compound & system & functional & remark & result \\
\hline
bare Si(001) slab with the (2×1) reconstruction & band of the rock of SiH3 bonded to Si (mixed with the antisymmetric Si-C stretch of C bonded to four Si; rock of SiH2 bonded to C and Si; the higher in wavenumber of 2 such; one mode per cell) at the reacting site after the step Si2H6(g) → Si2H5* + H* (at the two atoms of one dimer (bare Si and bare C)), A$_{cell}$ = 2.4 nm² & PBEsol & not checked against measurements; the product may have lower forms; less sure, as it couples to atoms that were held; rough, from few k-points & in-plane IR intensity per cell (x + y) 230 km/mol \\
one H2 molecule on free-standing monolayer 1H-MoS2 with one S vacancy in the upper face & - & RPBE-D3(0) on r2SCAN+rVV10 geometries & r2SCAN+rVV10 missed its lab check on the few such cases measured; the molecule can also react with the sheet & adsorption energy (in its physisorption well on the upper side, negative if bound) -0.086 eV \\
clean (110) facet of Mo & reaction MoO2(acac)2 → C10H13MoO6* + H* (by C-H scission; MoO2(acac)2 = bis(acetylacetonato)dioxomolybdenum) at a full inhibitor layer of aniline (bound by aniline → C6H6N* + ½ H2; 2.6 per nm²), in-plane cell area 1.54 nm², pressure of the gas 10 Pa & transition-state theory on optB88-vdW//r2SCAN+rVV10 & not checked against measurements; with estimated vibrations & base-10 logarithm of the unimolecular rate constant from the adsorbed state in s⁻¹ at 250 °C -3.8 \\
amorphous Ta2O5 with 4.7 OH per nm² & reaction O-[C3H9Si]* + HfCl4 → O-HfCl3* + [C3H9Si]Cl at a full inhibitor layer of (dimethylamino)trimethylsilane (bound by SiMe3(NMe2) + H* → SiC3H9* + C2H7N; 3.9 per nm²), less one molecule per cell,, 1.27 nm² cell, gas at 10 Pa & transition-state theory on rev-vdW-DF2//r2SCAN+rVV10 & not checked against measurements; one patch of a glass that a learned potential made; the slab has a lower form; with estimated vibrations & base-10 logarithm of the unimolecular rate constant from the adsorbed state in s⁻¹ at 250 °C -6.3 \\
amorphous InGaZnO$_{4}$ quenched at 270 K/ps & Ga atom (bonded to 5 O; to 4 O without the defect; 3.30 Å from the defect) at an O vacancy (charge 0; the missing O was bonded to 2 In, 1 Ga and 1 Zn; nearest metals Zn at 1.8 Å, In at 1.9 Å, In at 2.7 Å, Ga at 3.3 Å and Ga at 3.5 Å) & r²SCAN & such values missed their lab check; a learned potential made the glass; includes a lasting rearrangement of the glass & gallium-71 quadrupolar coupling C_Q -5.5 MHz; quadrupole asymmetry parameter η 0.68 \\
H atom loss from gas-phase MoHF$_{2}$⁻ to give MoF$_{2}$⁻ & - & ωB97M-V//ωB97X-D3(BJ) & not checked against measurements; a ground state's spin is unsure & ΔE$_{diss}$(0 K) 2.75 eV \\
amorphous In-Ga-Zn oxide (In:Ga:Zn = 2:2:1) & O atom (bonded to 3 In and 1 Ga at 1.85 to 2.44 Å), defect-free, quenched sample 7 & HSE06 on r2SCAN geometries & such values missed their lab check; a learned potential made the glass & ¹⁷O quadrupole coupling constant (C_Q) 2.60 MHz \\
titanium-doped HfO$_{2}$, monoclinic P21/c polymorph, 25% cation-site doping & zero pressure, one Hf$_{24}$Ti$_{8}$O$_{64}$ SQS & r2SCAN+rVV10 & - & mean Born effective charge on Ti atoms 5.10 e; mean Born effective charge on Hf atoms 5.25 e; mean Born effective charge on O atoms -2.61 e \\